According to PBE0-D3(BJ)//ωB97X-D3(BJ), the gas-phase ligand exchange IrCl3 + AlH3 → IrHCl2 + AlH2Cl (remark: not checked against measurements; strong spin-orbit coupling is left out) has a heat of reaction ΔH at 298 K of -184.4 kJ/mol.